Relaxed structures from a DFT study of F on Sb's site in Al4Sb3As (P-43m)

They can include metastable forms and reference structures, such as a clean host or a free molecule. Learned potentials proposed many of the starting structures, and made any amorphous part.

A periodic cell (Al24As6FSb17, charge -2), relaxed in DD-RSH-CAM with forces of up to 0.15 eV/Å left:
48
Lattice="-6.0351 -6.0351 6.0351 -6.0351 6.0351 6.0351 -6.0351 0 -12.0703" pbc="T T T"
Al -7.42 -1.366 -10.612
Sb -8.943 0.155 -9.04
Al -10.586 -1.331 -7.507
Al -7.452 1.528 -7.267
Sb -9.023 -2.942 -6.094
As -11.979 -5.903 -5.956
As -5.981 0.018 -5.958
Sb -9.075 3.105 -5.931
Al -7.527 -1.384 -4.564
Al -10.619 1.46 -4.565
Al -10.513 -4.388 -4.425
Al -13.269 -1.315 -4.443
Sb -6.07 -2.978 -2.99
Al -11.372 -2.394 -3.029
Sb -9.337 -0.245 -2.993
Sb -15.063 0.066 -3.005
Sb -2.977 0.066 -2.983
Sb -12.079 3.038 -3.004
Sb -6.082 2.974 -2.991
F -12.379 -3.283 -1.781
Al -4.602 -1.391 -1.453
Al -7.652 1.339 -1.489
Al -10.61 4.619 -1.454
Al -16.635 -1.364 -1.416
Al -13.485 1.455 -1.374
Al -7.513 -4.519 -1.34
Sb -9.235 -2.882 -0.219
As -12.019 -0.046 -0.085
As -6.066 0.039 0.012
Sb -9.082 3.02 0.021
Al -10.521 -4.482 1.437
Al -7.602 -1.484 1.351
Al -10.749 1.447 1.416
Al -4.556 1.533 1.429
Al -7.481 4.628 1.441
Al -13.441 -1.338 1.46
Sb -6.042 -2.919 2.994
Sb -9.111 0.018 2.978
Sb -6.019 3.088 3.02
Sb -15.021 0.025 3.063
Al -7.534 1.516 4.522
Al -7.428 -4.51 4.637
Al -10.611 -1.475 4.613
As -6.042 0.141 5.952
Sb -8.925 -2.9 6.135
As -12.037 0.032 6.05
Sb -9.042 3.101 6.051
Al -10.607 1.502 7.513

A periodic cell (Al24As6FSb17, charge -1, atomic moments summing to 0.4 μB), relaxed in r2SCAN+rVV10 with forces of up to 0.17 eV/Å left:
48
Lattice="-6.0351 -6.0351 6.0351 -6.0351 6.0351 6.0351 -6.0351 0 -12.0703" pbc="T T T"
Sb -8.858 0.146 -9.082
Al -7.403 1.49 -7.252
Sb -9.099 -3.004 -6.095
As -11.999 -0.039 -6.048
Sb -9.088 3.055 -5.968
As -6.019 -0.067 -5.95
Al -10.971 -4.241 -4.632
Al -7.534 -1.498 -4.571
Al -10.618 1.424 -4.579
Al -4.576 1.508 -4.615
Al -13.455 4.611 -4.645
Al -12.826 -1.739 -4.308
Sb -14.916 -0.162 -3.132
Sb -9.153 -0.113 -2.997
Sb -3.015 0.029 -3.046
Sb -12.093 3.01 -3.021
Al -11.162 -1.677 -1.856
F -12.191 -3.324 -1.611
Al -4.585 -1.464 -1.492
Al -13.583 1.416 -1.474
Al -7.513 1.402 -1.498
Al -10.628 4.607 -1.488
Sb -9.218 -2.921 -0.18
As -12.136 -0.07 -0.08
As -6.004 0.015 -0.032
Sb -9.048 3.009 -0.035
Al -7.516 -1.48 1.334
Al -10.647 1.386 1.361
Al -4.496 1.495 1.391
Al -7.467 4.575 1.439
Al -13.615 -1.332 1.505
Sb -5.983 -2.993 2.938
Sb -12.093 -2.973 3.022
Sb -9.041 -0.026 2.971
Sb -15.295 0.208 2.956
Sb -12.077 2.95 2.997
Sb -6.009 2.989 3.004
Al -4.489 -1.345 4.484
Al -7.469 -4.546 4.554
Al -10.548 -1.468 4.636
Al -7.463 1.401 4.59
Al -13.592 1.455 4.597
As -12.071 -0.001 6.012
Sb -9.034 3.015 6.016
Sb -8.843 -2.93 6.146
Al -10.545 1.374 7.475
Al -10.563 -1.417 10.562
As -12.041 0.029 11.99
